{"formula": "α-cristobalite SiO2(101) surface with 4.9 single silanol groups per nm²", "case": "band of the O-H stretch of hydrogen-bonded OH bonded to Si (the lower in wavenumber of 2 such; one mode per cell) at the reacting site after the step Sn-O-H* + HfCl4 → Sn-O-HfCl3* + HCl (earlier: SnCl4 binds at O-H and loses Cl as HCl, then H2O replaces the grafted group's Cl with OH, releasing HCl (three times)), cell area 1.6 nm²", "xc": "DFT-PBEsol", "remark": "the product may have lower forms", "mean length of the bonds involved in the stretch [Å]": 0.989}